Calculated properties

Crystal; Space group; System; Method; Remark; Result
Ag2 Au1 Se4 Si1; I-42m; (100) surface, t_film = 11.5 Å; PBEsol; -; surface energy 0.3 J m-2
La2 O2 Zn1; I4/mmm; neutral La self-interstitial (La_i), 25-atom simulation cell, with respect to the elemental phases; SOGGA11; doubtful: it includes the strain energy of another functional's geometry; defect formation enthalpy ΔH_f 1.8 eV
C1 Cr1 Na3 O7 Si1; P21/m; -; BEEF-vdW; -; m_e* 3.47 m_0
plutonium dodecaboride; Fm-3m; (001) surface, t_film = 3.7 Å; HSE06; -; vacuum work function 6.0 eV